## ordered InSe<sub>0.5</sub>S<sub>0.5</sub> (Pm, No. 6), sheet, 1 layer
r²SCAN+D3(BJ) results
ionization energy: 6.41 eV

## (11-20) Al2 Ga2 In1 Sb5 surface (R3m, No. 160), 8.9 Å film
DFT (LDA) results
ionization energy: 4.86 eV

## (100) ferroelectric orthorhombic HfO<sub>2</sub> surface, 7.8 Å film
DFT-r2SCAN results
ionization energy: 7.54 eV

## S3 Sb2 (C2/m, No. 12), sheet, 2 layers
PBE+D3(BJ) results
ionization energy: 5.86 eV

## (110) As1 Ga1 surface, 16.3 Å film
DFT-PBE results
ionization energy: 4.88 eV
measured: ionisation energy 5.4 eV (single crystal, (110) face, cleaved surface, photoelectric yield spectra)

## Ge1 Se6 Sn2 (C2/m, No. 12), sheet, 2 layers
DFT-HSE06 results
ionization energy: 6.29 eV

## Bi1 Sb1 Se1 Te2, sheet
DFT-PBE results
ionization energy: 5.06 eV

## (010) Al1 Ga2 Li3 O6 surface (C2/m, No. 12), 8.6 Å film
DFT-PBEsol results
ionization energy: 5.83 eV

## Cl1 O1 V1 (Pmmn, No. 59), sheet, 2 layers
r²SCAN+D3(BJ) results
ionization energy: 5.73 eV

## MoSeTe (C2/m), sheet, 1 layer
rev-vdW-DF2 results
ionization energy: 5.21 eV

## (11-20) ordered ZnSe<sub>0.5</sub>Te<sub>0.5</sub> surface (P3m1, No. 156), 8.4 Å film
DFT-PBE results
ionization energy: 5.54 eV

## (11-20) ordered ZnS<sub>0.8</sub>Se<sub>0.2</sub> surface (R3m, No. 160), 3.9 Å film
DFT-PBE results
ionization energy: 6.06 eV

## Bi1 Sb1 Se2 Te1 (R3m, No. 160), sheet, 2 layers
DFT-PBE results
ionization energy: 5.29 eV

## (11-20) ordered Mg<sub>0.5</sub>Zn<sub>0.5</sub>O surface (R-3m, No. 166), 7.4 Å film
HSE06@PBE results
ionization energy: 6.03 eV

## (010) Al1 As3 Ga3 P1 surface (Cm, No. 8), 9.9 Å film
rSCAN results
ionization energy: 5.45 eV

## GeSc2Se2Te2 (Imm2), (100) surface, 8.6 Å film
DFT-PBE results
ionization energy: 4.63 eV